Computed values

crystal	space group	theory	result
KIrS2	#194	PBEsol	calculated smallest valence-to-conduction band gap at the same k-point 1.228 eV
Pt5Au	#189	PBEsol	N(E) within ~0.2 eV of EF 1.708 states/eV per atom; Voigt–Reuss–Hill shear modulus 50.32 GPa; Young's modulus (Voigt–Reuss–Hill average) 141.8 GPa; single-crystal elastic constant C11 363.1 GPa; single-crystal elastic constant C12 240.7 GPa; single-crystal elastic constant C13 194.3 GPa